DFT results

IrTiF$_5$ in R-3, no spin | r2SCAN+U | theoretical density: 5.43 g/cm^3 | density of states at the Fermi level: 0.664 per eV per atom
AlScMgS$_4$ in Pnma, no spin | r2SCAN+rVV10 | theoretical density: 2.60 g/cm^3 | atomisation energy per atom: 4.90 eV atom⁻¹